Computed values

Q: What does r2SCAN+rVV10 give for tetragonal Zr₃Ge(100) on orthorhombic PdS₂(001) (remark: this method failed a lab check: work of separation)?
A: The work of separation W_sep is 4.25 J/m2.

Q: What does r2SCAN+rVV10 with HSE06 band edges give for Pnma GeSe(001) on P-4m2 AlInP2(001) [zincblende (100)]?
A: The VBO (film relative to the substrate) is 0.31 eV and the CBO (film relative to the substrate) is -0.54 eV.